r²SCAN predicts that Pd6Ni5S2 in I-4m2 has a formation energy of -0.1 eV per atom.
r²SCAN gives MnLaGe2 in Cmcm a formation energy of -0.7 eV per atom.